First-principles data

Q: What does RPBE//rev-vdW-DF2 give for the surface reaction SiH3N(C(CH3)(NCH3))(CH3)(ads) → Me-amd(ads) + SiH3(ads) on NiSi2(111) (Si termination) (Me-amd: N,N'-dimethylacetamidinate) (remark: not checked against measurements)?
A: The reaction energy at infinite separation of the adsorbed species is -0.99 eV.

Q: What does ωB97M-V//r2SCAN+rVV10 give for the ligand transfer F* + AlCl(CH3)2 → Cl* + AlF(CH3)2, which hands Cl to a top Ga atom (originally bonded to 3 F and 2 O; already with 1 Cl in place of as many F) on fluorinated β-Ga2O3(010), with 11.6 F per nm² (1.37 nm² cell) (remark: not checked against measurements; other bonds change too; the surface is metastable, as it has a lower form)?
A: The energy of the adsorbed product state with respect to the separated reactants is -2.00 eV.

Q: What does r2SCAN+rVV10 give for the reaction [C2H3O2]* + Hf(NMe2)4 → NMe2* + [C2H3O2]Hf(NMe2)3* (Hf(NMe2)4 = tetrakis(dimethylamido)hafnium) at a full inhibitor layer of acetic acid (bound by AcOH + OH* → C2H3O2* + H2O; 5.7 per nm²), less one molecule per cell, on wz-CoO(0001) with 5.7 bridging OH nm⁻², as a model of the native oxide on cobalt (lateral cell area: 1.40 nm²) (remark: not checked against measurements; other bonds change too)?
A: The energy change of reaction from isolated reactants to adsorbed products is -0.30 eV.

Q: What does r2SCAN+rVV10//rev-vdW-DF2 give for Ti(C2H4)F3* → TiF3* + C2H4* on Al-terminated Al3Ti(110) (remark: this method puts whole depositions too far uphill; may include the slab's own magnetism)?
A: The reaction energy at infinite separation of the adsorbed species is 0.70 eV.

Q: What does rev-vdW-DF2 give for the formation of SiHF* and an adsorbed hydrogen atom from SiH2F* on silicon-terminated C49-type TiSi2(021) (Miller indices for a < c < b) (remark: not checked against measurements)?
A: The reaction energy at infinite separation of the adsorbed species is -0.13 eV.

Q: What does RPBE//r2SCAN+rVV10 give for the reaction O-H* + O-ZnEt* → (O)2Zn* + C2H6 (later ligand exchange; following O-H* + ZnEt2 → O-ZnEt* + C2H6; the grafted Zn is bonded to two O of the surface) on amorphous InGaZnO4 surface with an OH density of 6.9 nm⁻² (1.16 nm² slab cell) (remark: not checked against measurements; may be largely strain; one patch of a glass that a learned potential made)?
A: The ΔE to the non-interacting products (reaction energy) is 0.76 eV, the ΔE_r to the adsorbed product state, prior to desorption is 0.80 eV and the desorption energy of the gas-phase product is -0.04 eV.

Task: estimate the optB88-vdW//rev-vdW-DF2 result for the reaction ZrBr3* → ZrBr2* + Br* on Si-terminated ZrSi2(021) (axes c < a < b) (remark: this method puts whole depositions too far uphill).
Answer: reaction energy at infinite separation of the adsorbed species -0.05 eV

Q: What does optB88-vdW//rev-vdW-DF2 give for the surface reaction SiClI_ads → SiI_ads + Cl_ads on CoSi(100), Co/Si termination (remark: not checked against measurements)?
A: The reaction energy at infinite separation of the adsorbed species is -0.08 eV.